Calculated properties

compound & symmetry & case & experiment & theory & remark & computed VBM–CBM gap [eV] \\
\hline
MnVO4 (manganese vanadium oxide) & Pmn2_1 & (100) surface, 8.6 Å thick film & - & WC & - & 0.2 \\
wurtzite GaAs & P63mc & (10-10) surface, 3.5 Å film & bulk GaAs (zincblende, F-43m): band gap = 1.4 eV & optB88-vdW & - & 1.6 \\
HgZnSSe & P3m1 & (11-20) surface, 8.1 Å film & - & HSE06 & - & 2.2 \\
La-Co compound La2Co3 & Cmce & (110) surface, 6.4 Å thick film & - & r2SCAN & - & 0.0 \\
In2Al2PAs3 & Cm & (010) surface, 4.1 Å thick film & - & HSE06@PBE & - & 2.4 \\
Au-Ag compound AuAg3 & - & (111) film, around 10 Å in thickness & - & LDA & - & 0.0 \\
NbSiAs & - & (100) film, thickness ≈ 10 Å, Sn substituted for the outermost As & - & PBEsol & - & 0.0 \\
4H-BaSrMn2O6 & - & - & - & WC & not the ground state & 0.5 \\